Simulation summary

* GaAl$_3$As$_4$ (No. 38), Si on the Ga site (Si$_{Ga}$), 1 in 8: r2SCAN lattice parameter a 4.011 Å, lattice constant b 8.021 Å, c-axis length 11.35 Å, ⟨d$_{NN}$⟩ (dopant site, 4-fold coordination) 2.400 Å, atomic volume change ΔΩ/Ω$_0$ -0.137 %
* Ga$_2$AlSb$_3$(100) surface (No. 119), 6.6 Å film: HSE06@PBE electron affinity χ 4.4 eV
* HfZrO$_4$, thin film exposing the (010) face, about 10 Å thick (on the ordered crystal's own axes): r2SCAN ionization potential (IP) 7.4 eV
* GaAl$_4$As$_5$(11$\bar{2}$0) surface (No. 160), 4.1 Å film: MACE-MPA-0 (machine-learned potential) surface energy per unit area 0.6 J/m^2
* Pt$_3$In$_7$ (No. 229), Ga on the In site (Ga$_{In}$) (7-fold site), 3.57% Ga: r2SCAN lattice parameter a 9.488 Å, ⟨d$_{NN}$⟩ (dopant site, 7-fold coordination) 2.841 Å, atomic volume change ΔΩ/Ω$_0$ -0.879 %
* chalcopyrite AgInS$_2$(110) surface (No. 122), 6.3 Å film: LDA electron affinity χ 4.5 eV
* Ti2SeS (Imm2), (100) surface, 6.6 Å film: rVV10 (remark: doubtful: the gap is so narrow that the bands may be crossed or inverted) calculated E$_g$^dir 0.068 eV
* ferroelectric NaNO$_2$(010) surface, 5.4 Å film: PBEsol electron affinity χ 3.8 eV
* Mg$_3$Zn$_2$O$_5$(100) surface (No. 12), 12.9 Å film: PBE+U (remark: doubtful: it includes the strain energy of another functional's geometry) surface energy per unit area 2.5 J/m^2
* ScAl3O6 (R3), neutral Al vacancy (site 3 of 3), 40-atom cell: r2SCANh calculated maximum bandgap in the neighbourhood of the Fermi energy 5.061 eV, calculated gap between the highest occupied and lowest unoccupied levels 0.616 eV, net spin magnetisation per cell 3 μ_B, maximum site-projected spin moment 0.509 μ_B
* InGaBi$_2$(001) surface (No. 115), 14.4 Å film: PBEsol (remark: doubtful) average DOS within approximately ±0.2 eV of the Fermi level 0.286 states/eV per atom
* Mg$_2$ZnO$_3$(010) surface (No. 71), 6.4 Å film: rigid-ion Morse (force field) surface energy per unit area 1.1 J/m^2